At the HSE06+BSE level, cubic MgZrF6 shows a binding energy E_bind of the lowest momentum-direct exciton of 3.649 eV, a photon energy of the first optically allowed exciton resonance of 6.614 eV and a n at 589 nm including e–h interaction of 1.462.

According to PET-MAD-S 1.6+D3(BJ) (machine-learned potential), trigonal Mg2SeTe (P3m1, No. 156) has an enthalpy of formation of -1.24 eV/atom.

At the DFT-PBEsol level, triclinic Zn2Ge2P2SbAs (P1, No. 1) (+1.6% equibiaxial strain in (001)) shows a lowest q = 0 optical phonon frequency ν_opt (minus sign if imaginary) of 69.06 cm-1.

According to DFT-HSE06, rhombohedral In5NP2As2 (R3m, No. 160) (P = 3 GPa) has a calculated band gap E_g of 0.00 eV.

According to DFT-PBEsol, In2GaAl2Sb5 (R3m) has a Hill-averaged shear modulus G_H of 24.75 GPa, a Hill-averaged Young's modulus of 63.40 GPa, an elastic modulus C11 of 84.80 GPa, an elastic modulus C12 of 32.10 GPa, an elastic modulus C13 of 26.77 GPa and an elastic modulus C33 of 92.72 GPa.

At the PBEsol+SOC level, trigonal In5AlP4As2 (P3m1, No. 156) (biaxially strained by +2.4% in the (0001) plane, cell otherwise fixed) (remark: doubtful: the gap is so narrow that the bands may be crossed or inverted) shows a calculated direct gap E_g,dir of 0.126 eV.

According to PET-MAD-S 1.6 (machine-learned potential), tetragonal La2Sc2Si2N (I4/mmm, No. 139) has a lowest q = 0 optical phonon frequency ν_opt (minus sign if imaginary) of 89.22 cm-1.

According to DFT-r2SCAN, orthorhombic Cu2O3 (Fdd2, No. 43) (remark: doubtful: two programs disagree under PBEsol) has an enthalpy of formation of -0.56 eV/atom.